Crystal & Symmetry & Functional & Bulk modulus [GPa] \\
\hline
CMnN$_2$Th$_2$ & Immm & r2SCAN & 186 \\